{"formula": "free-standing α-Al2O3(0001) slab (corundum, R-3c) with 7 cation layers", "case": "indexed on a 4.8 × 4.8 × 13.0 Å cell, 2×2 cell, bare, doped with 1 Sc for Al per 78 Å² cell, dopants in the outermost cation layer", "xc": "r²SCAN+rVV10", "remark": "not checked against measurements", "mean change on doping in the bond vectors of cation layer 7, counted from the face near the dopants [Å]": 0.00}